Calculated properties

According to DFT-HSE06, Y2NbIr3 (P63/mmc) has a mean density of states in a window of roughly ±0.4 eV centred on EF of 0.523 states/eV per atom.
At the DFT-HSE06 level, a neutral vacancy on the lanthanum sublattice (6-fold site) in La5GaAl2 (I4/mcm, tetragonal) (32-atom supercell) shows a mean density of states in a window of roughly ±0.4 eV centred on EF of 0.760 states/eV per atom.
At the r2SCAN+rVV10 level, Y2Ni3InGe4 (P-4m2, tetragonal) shows a mean density of states in a window of roughly ±0.4 eV centred on EF of 0.354 states/eV per atom.
At the DFT-PBEsol level, LuPdAl (P31m, trigonal) shows a mean density of states in a window of roughly ±0.4 eV centred on EF of 0.615 states/eV per atom.
According to vdW-DF2, a neutral native arsenic interstitial in Te3As4 (C2/m, monoclinic) (42-atom supercell) has a mean density of states in a window of roughly ±0.4 eV centred on EF of 0.326 states/eV per atom.
At the HISS level, a neutral native selenium interstitial in In3SbSe2 (I4/mmm, tetragonal) (30-atom supercell) shows a mean density of states in a window of roughly ±0.4 eV centred on EF of 0.250 states/eV per atom.
According to DFT-PBEsol, a chromium-on-vanadium substitution in Nb2V2C3 (C2/m, monoclinic) (16.7% Cr doping) has a mean density of states in a window of roughly ±0.4 eV centred on EF of 0.496 states/eV per atom.
At the DFT-PBEsol level, CaAl2Si2 (P63/mmc, hexagonal) shows a mean density of states in a window of roughly ±0.4 eV centred on EF of 0.216 states/eV per atom.
At the DFT-HSE06 level, a copper-on-rhodium substitution (site 2 of 2) in VRh6Al (P4/mmm, tetragonal) (1 out of 24) shows a mean density of states in a window of roughly ±0.4 eV centred on EF of 0.488 states/eV per atom.
According to r2SCAN+D3(BJ)-ATM+SOC, a silicon-on-carbon substitution in Ti3CN2 (P21/m, monoclinic) (1 out of 4) has a mean density of states in a window of roughly ±0.4 eV centred on EF of 0.371 states/eV per atom.
According to HSE12, Hf2CoAl8 (P4/mmm, tetragonal) has a mean density of states in a window of roughly ±0.4 eV centred on EF of 0.265 states/eV per atom.
At the DFT-r2SCAN level, a lead-on-molybdenum substitution in B2 Mo0.5W0.5 (6.25% Pb doping) shows a mean density of states in a window of roughly ±0.4 eV centred on EF of 0.457 states/eV per atom.
According to r2SCAN-L, NbWSiC3 (P3m1, trigonal) has a mean density of states in a window of roughly ±0.4 eV centred on EF of 0.413 states/eV per atom.
At the WC level, a neutral vacancy on the molybdenum sublattice (next to 8 Mo) in NbW2Mo5 (I4/mmm, tetragonal) (32-atom supercell) shows a mean density of states in a window of roughly ±0.4 eV centred on EF of 0.616 states/eV per atom.
According to DFT-r2SCAN, a neutral vacancy on the zinc sublattice in Sc4Ir2PdZn (R-3m, rhombohedral) (32-atom supercell) has a mean density of states in a window of roughly ±0.4 eV centred on EF of 0.512 states/eV per atom.
At the DFT (LDA) level, Ru6RhAl7 (P4/mmm, tetragonal) shows a mean density of states in a window of roughly ±0.4 eV centred on EF of 0.674 states/eV per atom.